Computed values

Crystal & Symmetry & System & Method & Remark & Result \\
\hline
carbon (C) & #227 & Gd$_\text{C}$ & r2SCAN & - & QTAIM charge of the Gd atom with the defect in the +2 charge state 1.57 e; QTAIM charge of the Gd atom with the defect in the 0 charge state 1.51 e; QTAIM charge of the Gd atom with the defect in the -1 charge state 1.43 e \\
3C-carborundum & - & Gd$_\text{Si}$ & r2SCAN & this charge state isn't settled & QTAIM charge of the Gd atom with the defect in the +2 charge state 1.74 e \\
IGZO (ZnInGaO$_4$) & #160 & Gd$_\text{In}$ & r2SCAN & - & QTAIM charge of the Gd atom with the defect in the 0 charge state 2.21 e \\